Computed values

We ran r2SCAN with HSE06 band edges on a substitutional O impurity at the P site (OP) in Cd2GeSiP4 (space group #82) and found that its ZPL position for electron capture by a center of charge 0 is 1.14 eV, its relaxation energy for electron capture in charge state 0 is 0.49 eV, its avg. phonon energy (e⁻ capture at q = 0) is 30 meV, its lower limit on the Huang–Rhys factor for electron capture by a center of charge 0 is 16.3, its classical barrier for nonradiative electron capture in the 0 charge state is 0.21 eV and its luminescence band maximum for radiative capture of an electron by the defect with charge 0 is 0.65 eV.

When the (110) surface plane of double perovskite InNaCs2F6 (outermost layer 2 F, subsurface Cs2NaInF2, from the bulk band edges) is calculated with r2SCAN meta-GGA, the valence band maximum below the vacuum level is 8.8 eV.

When the (100) surface plane of Sr2NiP2O8 (space group #14) (outermost layer SrO, subsurface O, from the bulk band edges) is calculated with r2SCAN+U, the conduction band minimum below the vacuum level is 1.7 eV.

When a substitutional Y impurity at the Hf site complexed with a substitutional S impurity at the O site (YHf–SO) in monoclinic hafnium oxide is calculated with PBE0 (remark: a level of S_O–Y_Hf may be missing), the charge-state transition level (+/3+) referenced to the VBM is 2.06 eV and the charge-state transition level (-/+) referenced to the VBM is 2.67 eV.

When the (10-10) surface plane of U2N2Se (space group #164) (outermost layer a half-occupied layer of UN, subsurface a half-occupied layer of UN and Se) is calculated with r2SCAN meta-GGA, the work function is 2.5 eV.

When the (001) surface plane of IrTi3Sr4O12 (space group #83) (outermost layer Sr2O2, subsurface TiIrO4) is calculated with r2SCAN meta-GGA, the work function is 2.5 eV.

We ran r2SCAN meta-GGA on the (101) surface plane of AlPtTb (space group #62) (outermost layer TbPt, subsurface Tb) and found that its outward shift δz of outer Pt atoms with respect to mid-slab is -0.28 Å and its outward shift δz of outer Tb atoms with respect to mid-slab is -0.08 Å.

When a substitutional Pm impurity at the Y site (PmY) in X2 phase yttrium orthosilicate (8f site at (0.04, 0.24, 0.47), most favorable growth conditions for the defect) is calculated with r2SCAN with HSE06 band edges (remark: further charges may be stable), the defect formation energy ΔHD,q (q = 0, EF = EV) is -0.04 eV.

We ran r2SCAN+rVV10 with HSE06 band edges on a H interstitial defect (H_i) in ordered WSe0.5S1.5 (space group #6) and found that its charge-state transition level (0/+) referenced to the VBM is 1.05 eV, its donor ionization energy (0/+) is 0.48 eV, its acceptor ionization energy (-/0) is 1.29 eV and its charge-state transition level (-/0) under the CBM is 0.25 eV.

When a substitutional As impurity at the S site (AsS) in AuKS5 (space group #72) (Wyckoff site 16k, x = 0.21, y = 0.18, z = 0.11) is calculated with r2SCAN with HSE06 band edges, the PL band width W(300 K) for hole capture by the -1 state is 0.28 eV.

We ran HSE06 hybrid DFT on a substitutional Ti impurity at the Al site complexed with a substitutional C impurity at the Al site (TiAl–CAl) in sapphire (alumina) (remark: C_Al–Ti_Al(-3) has rearranged away from the named sites; C_Al–Ti_Al(-4) has rearranged away from the named sites; the host may rearrange around C_Al–Ti_Al(-4)) and found that its charge-state transition level (4-/3-) referenced to the VBM is 6.45 eV and its charge-state transition level (4-/3-) under the CBM is 1.65 eV.

When a substitutional Al impurity at the Ge site (AlGe) in high-temperature germanium disulfide (4e (0.17, 0.69, 0.78)) is calculated with DD-RSH-CAM, the charge-state transition level (0/+) referenced to the VBM is 0.96 eV, the donor ionization energy (0/+) is 3.43 eV, the acceptor ionization energy (-/0) is 1.07 eV and the charge-state transition level (-/0) under the CBM is 3.32 eV.